DFT results

crystal; symmetry; method; heat of formation [eV per atom]
monoclinic BBaLaS4; C2/m; HSE06; -1.74